Calculated properties

crystal, space group, system, functional, remark, result
baddeleyite-type HfO2, -, "Ti_{Hf}–V_{O} center, charge 0, spin 1, on the O site with 3 Hf at a mean 2.08 Å, about C1 symmetry, nucleus: Ti with 6 O at 2.04 to 2.26 Å, part of the defect and with the most spin", HSE06, "transition-metal guests' couplings missed their lab check; much of the isotropic part may be the PAW potential's error; the orbital term is left out, and may be large", isotropic hyperfine parameter a for ⁴⁷Ti 11.6 MHz
rutile TiO2, P42/mnm, "vacancy of Ti, charge -1, spin 1/2, about C1 symmetry, nucleus: Ti with 6 O at 1.77 to 2.14 Å, 2.88 Å from the atom with the most spin", DD-PBE0 on HSE06 geometries, this charge is never the stable one; the state is in doubt, isotropic hyperfine parameter a for ⁴⁷Ti 1.70 MHz; A_dip(⁴⁷Ti) (A∥ = A_iso + 2A_dip) -0.19 MHz; CQ(⁴⁷Ti) -34.8 MHz; spin-up minus spin-down electron count in the atom's Voronoi cell 0.000 electrons